Computed values

* Si(111) terminated with one H per outermost Si atom, etch step (*Si)GeBr3 + HF(g) → *SiH + GeBr3F(g) (HF breaking the last Ge-Si back bond), lateral cell area of 1.15 nm²: transition-state theory on HSE06-D3(BJ)//r2SCAN+rVV10 (remark: r2SCAN+rVV10 missed its lab check on barriers; a lower path may exist) lg(r/s⁻¹) per free surface site at 25 °C, starting from the gas at a pressure of 1 Torr -35.3, lg(r/s⁻¹) per free surface site at 250 °C, starting from the gas at a pressure of 1 Torr -19.0, lg(r/s⁻¹) per free surface site at 600 °C, starting from the gas at a pressure of 1 Torr -10.1, common logarithm of the elementary-step rate constant in s⁻¹ at 25 °C, referenced to the adsorbed state -29.7, common logarithm of the elementary-step rate constant in s⁻¹ at 250 °C, referenced to the adsorbed state -12.0
* α-cristobalite SiO2(101) surface with 4.9 NH2 groups per nm², aniline adsorbed, lateral cell area: 1.63 nm²: transition-state theory on optB88-vdW//r2SCAN+rVV10 (remark: not checked against measurements; the slab has a lower form; the surface is metastable, as it has a lower form) Arrhenius activation energy of molecular desorption at 250 °C 0.71 eV, decadic logarithm of the molecular desorption rate constant in s⁻¹ at 150 °C 8.5, decadic logarithm of the molecular desorption rate constant in s⁻¹ at 250 °C 10.2, decadic logarithm of the molecular desorption rate constant in s⁻¹ at 350 °C 11.2, decadic logarithm of the molecular desorption rate constant in s⁻¹ at 450 °C 12.0
* substitutional Ga at a site 3.0 Å below the Mo(100) surface: BEEF-vdW on rescaled rev-vdW-DF2 geometries (remark: the same calculation in rev-vdW-DF2 missed its lab check on pure metals; reference state: run without spin, though it may be magnetic) E_segr from a like site at 4.6 Å depth to this site (negative if exothermic) -0.48 eV
* attack of HF(aq) that breaks the Si–N bond of Si(NH2)F2-N(SiH3)2 (a cluster representing silicon nitride), explicit solvation by 3 further H2O, 1 mol dm⁻³ etchant, by an associative mechanism: r2SCAN-D4/SMD//B3LYP-D4 (remark: this method missed its lab check; ωB97M-V's Si-N barriers are far below those from measured etch rates) effective activation Gibbs energy at 25 °C (maximum rise above the lowest preceding minimum, reactants included) 30.8 kJ/mol, log10 of the pseudo-first-order Eyring rate constant per bond in s⁻¹ at 25 °C and 1 mol/L etchant 7.4
* dissociation of adsorbed SiH2Cl2 into SiH2Cl* and Cl* on Si-terminated Mo5Si3(110): RPBE//rev-vdW-DF2 (remark: it probably has a faster way to split) E_TS − E_IS, with the adsorbed reactant as initial state 1.19 eV, transition-state energy referenced to the vapour-phase reactant 0.72 eV
* amorphous In-Ga oxide (In:Ga = 1:1), O atom (bonded to 3 In and 1 Ga; to 2 In and 1 Ga without the defect; 3.32 Å from the defect) at interstitial H (charge +1; as a hydroxyl; nearest metals In at 2.7 Å, In at 2.7 Å, Ga at 2.8 Å, In at 2.8 Å and In at 2.9 Å): DFT-r2SCAN (remark: not checked against measurements; a learned potential made the glass; includes a lasting rearrangement of the glass; without the cell's charged background, about 0.2 eV higher per unit of positive charge; with the core hole its sign may differ) O 1s binding energy shift in the initial-state approximation, relative to the O mean in the pristine film 0.01 eV, initial-state contribution to the O 1s binding energy shift, referenced to the same atom with no defect present 0.30 eV
* gas-phase reaction Mo((CH3)3CN)2Cl2 → Mo((CH3)3CN)2Cl + Cl: r2SCAN-D4//PBE0-D3(BJ) (remark: not checked against measurements) reaction enthalpy at 298 K 421.2 kJ/mol
* gaseous AlHBr, name: bromohydridoaluminium: ωB97M-V//ωB97X-D3(BJ) AIE 7.21 eV
* amorphous indium gallium zinc oxide with an atomic ratio of In:Ga:Zn = 2:1:1, In atom (neighbours O at 2.08, 2.12, 2.14, 2.18, 2.38 and 2.49 Å; nearest metal Ga at 3.06 Å; 2.59 Å from the defect) at interstitial H (charge +1; as a hydroxyl; nearest metals Zn at 2.6 Å, In at 2.6 Å, In at 2.6 Å, Zn at 3.0 Å and Ga at 3.0 Å): HSE06 on r2SCAN geometries (remark: such values missed their lab check, which had only other elements; a learned potential made the glass) C_Q (e²qQ/h) of ¹¹⁵In 304 MHz, electric field gradient asymmetry parameter 0.55
* reaction HfCl4(AsH3)(g) + e⁻ → HfCl4(g) + AsH3⁺(g) + 2e⁻: r2SCAN-D4//ωB97X-D3(BJ) (remark: not checked against measurements) thermodynamic threshold energy at 0 K 9.97 eV
* Hf2Si2O5N2 in non-crystalline form, reaction Hf-N + HF → Hf-F + H-N of one molecule with one Hf-N bond, avg. over 3 typical bond sites: rev-vdW-DF2 on r2SCAN+rVV10 geometries (remark: the same calculation in r2SCAN+rVV10 missed its lab check on reaction energies; a learned potential made the glass; the search is unsure in glasses with a metal; many such bonds gave no path; at some sites the attacked bond doesn't fully break) reaction energy relative to the gas-phase molecule and the pristine glass (negative = exothermic) -0.44 eV
* cubic Y2O3, oxygen-site fluorine adjacent to an oxygen vacancy, minimum-energy geometry along the jump path: DFT-r2SCAN (remark: a rival form or path lies close; not checked against measurements) relaxation volume in charge state +1 with the Fermi level at the valence band maximum 2.7 Å3, charge-state +1 relaxation volume, Fermi level pinned to the conduction band edge 7.1 Å3
* P21/c ZrO2 with 3.12% of the cations replaced by Sr and 6.25% by Ta, zero pressure, one Zr29Ta2SrO64 SQS: DFT-r2SCAN (remark: not checked against measurements) average high-frequency dielectric constant ε_∞ 4.87
* gaseous GeH2(NHMe2), name: (dimethylamine)dihydridogermanium: ωB97X-D3(BJ) center-to-ligand Ge-H separation 1.597 Å, Ge–N separation 2.134 Å, hydrogen–germanium–hydrogen angle 93 °, H–Ge–N valence angle 87 °
* first transition state in the aqueous cleavage of the Si-O bond of Si(OH)3-OGa(OH)2(H2O) (a cluster model of a silicate of Ga) by H3PO4, 3 further explicit waters, etchant at 1 mol/L, associative path; at this point: Si-O forms and 2 H transfers: B3LYP-D4/C-PCM Si–O distance to the leaving group 1.687 Å, magnitude of the imaginary wavenumber 483 1/cm, r(Si–O, forming) 1.867 Å, angle between the forming bond and the leaving-group bond 91 °
* V2Al5Ge5 [Cmcm], r2SCAN structure, axes a < c < b: DFT-HSE06 ballistic conductance per unit area across the (111) plane 0.202 ×10¹⁵ S/m²
* amorphous indium gallium zinc oxide with an atomic ratio of In:Ga:Zn = 4:1:1, Zn atom (bonded to 4 O at 1.89 to 2.06 Å), melt-quench model no. 1, without defects: r2SCAN with semicore states (remark: such values missed their lab check; a learned potential made the glass; the sign means little, as η is near 1) zinc-67 quadrupolar coupling C_Q 21.1 MHz
* the gas-phase reaction BBr3 + H2O → BBr2(OH) + HBr: ωB97M-V//PBE0-D3(BJ) reaction enthalpy at 298 K -70.8 kJ/mol, reaction free energy at 298 K and 1 bar -72 kJ/mol, reaction free energy at 500 K and 1 bar -73 kJ/mol, reaction free energy at 700 K and 1 bar -75 kJ/mol
* corundum-type Ga2O3, gallium-site iron: DFT-r2SCAN d_min(Fe–O), q = +2 1.81 Å, magnitude of the Fe displacement from its lattice site for defect charge +2 0.12 Å, d_min(Fe–O), q = 0 1.93 Å, magnitude of the Fe displacement from its lattice site for defect charge 0 0.03 Å, d_min(Fe–O), q = -1 1.98 Å, magnitude of the Fe displacement from its lattice site for defect charge -1 0.05 Å
* gaseous GaH2(NH2): PBE0-D3(BJ) dipole moment 0.82 D, HOMO level -7.45 eV, theoretical HOMO–LUMO gap 6.63 eV, zero point energy 102.2 kJ/mol, standard entropy S° at 298 K 264 J/(mol K), harmonic vibrational frequency of the most intense IR band 2015 1/cm
* reaction H2* → 2 H* on Al/Sc-terminated Al3Sc(111) precovered with 10.3 H per nm², simulation cell of 1.16 nm² in the surface plane: rev-vdW-DF2 TS bond distance of the cleaving H–H bond 1.09 Å, abs(ν_imag) at the TS, rigid slab 1130 1/cm, Bader charge on the adsorbate in the transition state (net) -0.74 e, change in forward activation energy on including zero-point energy -0.12 eV
* the gas-phase dissociative electron attachment e⁻ + Mo(OMe)4 → Mo(OMe)3 + OCH3⁻: B2GP-PLYP-D3(BJ)//ωB97X-D3(BJ) (remark: not checked against measurements; a ground state's spin is unsure) thermodynamic threshold energy at 0 K 1.82 eV
* fluorinated monoclinic ZrO2(-111) surface at a F coverage of 18.0 nm⁻², reaction Zr(hfac)2* + 2 F* → Zr vacancy + ZrF2(hfac)2(g) at a top Zr atom (originally bonded to already come out onto the surface, 6.4 Å from its site, and has 6 F), 1.33 nm² supercell with the surface rebuilt: r2SCAN+rVV10 (remark: not checked against measurements; crowded by its periodic images; the surface has many rebuilt forms, and lower ones may exist; the surface is metastable, as it has a lower form) E_des of the etch product 3.28 eV
* pristine TiN(100), reaction Mo(PhEt)2 → Mo(PhEt)* + PhEt* (Mo(PhEt)2 = bis(ethylbenzene)molybdenum) at a full inhibitor layer of butylphosphonic acid (bound by BuPO3H2 → PC4H10O3* + ½ H2; 5.6 per nm²), in-plane cell area 1.78 nm², pressure of the gas 10 Pa: transition-state theory on r2SCAN+rVV10 (remark: not checked against measurements; a surface atom is drawn up, over an unknown barrier; from a constrained structure, not a true saddle; its electronic state is in doubt; the final products' energy is unknown; the inhibitors move aside, over an unknown barrier; with estimated vibrations) log10(net TOF / s⁻¹) at 150 °C, without competing reactions -126.2, log10(net TOF / s⁻¹) at 250 °C, without competing reactions -102.5, log10(net TOF / s⁻¹) at 350 °C, without competing reactions -86.3